Simulation summary

- silicon(IV) selenide in I-42d, #122: PBEsol+D3(BJ) (remark: doubtful: it relaxed to a cell whose proportions differ from the given one's by over 8%) E_f -0.38 eV atom⁻¹ [experiment: SiSe2 (phase not stated): formation enthalpy -177.6 kJ/mol (single crystal, 298.15 K, fluorine combustion calorimetry)]